| compound | symmetry | case | functional | remark | calculated smallest direct gap [eV] |
|---|---|---|---|---|---|
| LiLaBi2 | P4/nmm | (100) surface, 4.5 Å film | GGA-PBEsol | doubtful: the gap is so narrow that the bands may be crossed or inverted | 0.344 |